Calculated properties

| Formula | Space group | Case | Theory | Computed band gap Eg [eV] |
|---|---|---|---|---|
| Sn2Sb2Se5 | Cm | - | HSE06 | 0.00 |
| Cs2AuCdI | P4/nmm | at 6 GPa | HSE06 | 0.00 |